{"compound": "ordered Mg0.1Zn0.4Cd0.1Hg0.4Se0.4Te0.6", "space_group": "P1", "method": "GGA-PBEsol", "mixing energy relative to Zn2CdHg2Se2Te3 and MgZn2Hg2Se2Te3 in the P1 structure [meV atom⁻¹]": -2.563}